Computed values

DFT-HSE06 run on Ti3Pt5 (space group P2/m) (remark: doubtful: it includes the strain energy of another functional's geometry) finished: formation energy per atom = -1.02 eV atom⁻¹
r²SCAN+SOC run on NaAu3ZrSe2S2 (space group Cmm2) finished: formation energy per atom = -0.71 eV atom⁻¹
DFT-r2SCAN run on MoTlF6 (space group Fm-3m) finished: formation energy per atom = -2.53 eV atom⁻¹
AM05 run on RuRh2Al3 (space group P4/mmm) (remark: doubtful: it includes the strain energy of another functional's geometry) finished: formation energy per atom = -0.96 eV atom⁻¹